Simulation summary

SevenNet-0 (machine-learned potential) predicts that Nb2HfN3 [Immm] has a ΔHf of -1.24 eV atom⁻¹.